Computed values

crystal; symmetry; functional; result
CrBaCsO4; P21/m; r2SCAN+U; site moments (Cr) 0.76 μB
K4La3NpS8; R-3m; r2SCAN+rVV10; site moments (Np) 3.65 μB